{"compound": "alpha-gallium(III) nitride", "system": "Cu(Ga) center, charge +1, spin 3/2, about C3v symmetry, nucleus: Ga with 4 N at 1.94 to 1.96 Å, 5.2 Å from the atom with the most spin", "method": "r2SCAN on HSE06 geometries", "nuclear quadrupole coupling constant (NQCC) of gallium-69 [MHz]": 5.30, "Voronoi atomic spin population ρ [electrons]": -0.001}